Computed values

According to r2SCAN-D4/SMD//B3LYP-D4, the aqueous Si(OH)2F-OSiH3 + OH⁻ reaction (Si–O cleavage, SiO2 cluster model) (3 further explicit waters, etchant at 1 mol/L, associative path) (remark: this method missed its lab check; the change with temperature is unreliable) has a log10(k_Eyring/s⁻¹) per bond at 80 °C with 1 mol/L etchant of 4.9. At the PBE0-D3(BJ) level, the gas-phase reaction Ti(NEt2)(OMe)3 → TiH(OMe)3 + EtN=CHMe shows a transition-state imaginary wavenumber (magnitude) of 248 1/cm, a d(C-H) of the breaking bond in the transition state of 2.008 Å, a d(Ti-N) of the breaking bond in the transition state of 2.308 Å and a r‡(Ti···H), forming of 1.769 Å. At the r2SCAN level, wurtzite AlN alloyed with Mg and Sn at 12.5% and 12.5% of the cation sites, respectively (stress-free, one quasi-random Al36Mg6Sn6N48 cell, uniform polarization reversal through the layered hexagonal structure) (remark: the same calculation in r2SCAN+rVV10 missed its lab check; real films switch at far lower fields) shows an intrinsic switching field from the maximum slope of the energy path, forward of 27.4 MV/cm and an intrinsic switching field from the maximum slope of the energy path, backward of 26.8 MV/cm. According to ωB97X-D3(BJ), gaseous Zr(OEt)⁺ (triplet, cation of: ethoxozirconium) has a vibrational zero-point energy of 1.922 eV.